First-principles data

| compound | case | functional | remark | infrared intensity (per cell, summed over both in-plane directions) [km/mol] |
|---|---|---|---|---|
| α-cristobalite SiO2(101) with 4.9 single silanols per nm² | band of the antisymmetric Si-O stretch of O bonded to two Si (one mode per cell) at the reacting site before the step O-SiH3* + H2O → O-SiH2(OH)* + H2 (earlier: SiH3(NiPr2) binds at O-H and loses NiPr2 as HNiPr2), 1.6 nm² cell | DFT-PBEsol | not checked against measurements; rough, from few k-points | 93 |